Within r²SCAN, tetragonal Ag$_4$Cu [I4/mmm, No. 139] is found to have a unit-cell parameter a of 2.858 Å and a lattice constant c of 19.75 Å. Co$_{\mathrm{Cu}}$ in orthorhombic CsNpCuS$_3$ [Cmcm, No. 63] (1 in 6) was studied in HISS, where its net μ$_{spin}$ per cell equals 20 Bohr magnetons and its max. atomic spin moment m$_s$ equals 2.894 Bohr magnetons. Within r²SCAN, a (10-10) slab of hexagonal Mg$_3$La$_3$Pd$_2$In [P-62m, No. 189] (19.6 Å film) is found to have a mean NN distance of 2.924 Å, a slab thickness between the outermost nuclei of 18.68 Å and a shortest interatomic distance of 2.672 Å. Within PBEsol, a (001) slab of tetragonal PtCu$_4$ [I4/m, No. 87] (7.4 Å film) (remark: doubtful: the k-mesh, or the interpolation on it, may be too coarse) is found to have a work function of 4.91 eV. Within PBEsol, K7LiO4 [P-43m] (remark: doubtful: the cell and its end members may not have kept one structure) is found to have an energy relative to the composition-weighted average of Li$_2$O and K$_2$O in their Fm-3m forms of 110.1 meV/atom. tetragonal Rb$_2$UO$_4$ [I4/mmm, No. 139] was studied in PBEsol, where its volume per atom equals 18.6 Å³/atom. A 2D form of monoclinic Hf$_2$ZrNbS$_8$ [Pm, No. 6] (1 layer) was studied in HISS+SOC, where its mean density of states in a window of roughly ±0.2 eV centred on E$_F$ equals 0.214 states/eV per atom. Within BEEF-vdW, Mn$_{\mathrm{Ni}}$ in trigonal NiAgCu$_2$Al$_6$ [P3m1, No. 156] (1 in 4) (remark: doubtful: it includes the strain energy of another functional's geometry) is found to have an energy of substitution of 0.41 eV.